Formula & Symmetry & System & Method & Remark & Result \\
\hline
CuVTi$_{2}$ & P4$_{2}$/mmc & - & HSE06 hybrid DFT & without LO-TO splitting & highest zone-center phonon 359 cm⁻¹ \\
Zn$_{2}$Cd$_{6}$Se$_{5}$Te$_{3}$ & P3m1 & - & PET-OMat-S+D3(BJ) (machine-learned potential) & - & formation energy -0.47 eV per atom \\
BaNiCu & P-6m2 & on the lattice of BaNiZn & r2SCAN+rVV10 & - & density of states within about 0.2 eV of the Fermi level 0.637 states/eV per atom; mean Fermi velocity 3.894 10⁵ m/s; largest spin moment on one atom 0.000 μB \\
SnPbGe2 & Pmc21 & - & DFT (PBEsol) & - & volume 30.0 Å³ per atom \\
Na$_{3}$Fr$_{2}$Cl$_{5}$ & C2/m & - & DFT (PBEsol) & without LO-TO splitting & highest zone-center phonon 196 cm⁻¹ \\
CsAgTe & P63/mmc & - & DFT (PBEsol) & - & formation energy -0.63 eV per atom \\
Lu4O & Pm-3m & - & DFT (PBEsol) & - & formation energy -1.10 eV per atom \\
OsSrRb$_{2}$O$_{6}$ & Fm$\bar{3}$m & - & DFT (PBEsol) & doubtful & mean electronic relative permittivity 4.313; long-wavelength refractive index (mean over directions) 2.077 \\
CdNaRbTe$_{2}$ & I$\bar{4}$m2 & - & BLYP & doubtful: it includes the strain energy of another functional's geometry & formation energy -0.88 eV per atom \\
ZrTa$_{2}$Si$_{2}$C$_{5}$ & P3m1 & - & r2SCAN meta-GGA & - & formation energy -0.11 eV per atom \\
ZrY$_{3}$ & Pm$\bar{3}$m & - & SOGGA & without LO-TO splitting & highest zone-center phonon 153 cm⁻¹ \\
Hf2C & P-31m & on the lattice of Nb2C & r2SCAN meta-GGA & without LO-TO splitting & highest zone-center phonon 674 cm⁻¹ \\
Al3P2As & P3m1 & - & rMGGAC & - & electron effective mass 0.33 electron masses \\
NiCo$_{3}$Rh$_{2}$Ti$_{2}$ & Fmmm & - & DFT (PBEsol) & - & lowest optical phonon at the zone centre (negative if imaginary) 111.7 cm⁻¹ \\
Li$_{3}$La$_{2}$Ca & P4/mmm & - & HSE06 hybrid DFT & - & lowest optical phonon at the zone centre (negative if imaginary) 42.40 cm⁻¹ \\
Nb8Pd & I4/mmm & - & MACE-MPA-0 (machine-learned potential) & - & shear modulus (Hill average) 33.43 GPa; Young's modulus (Hill average) 94.37 GPa; elastic constant C11 257.5 GPa; elastic constant C12 143.3 GPa; elastic constant C13 137.7 GPa; elastic constant C33 247.3 GPa \\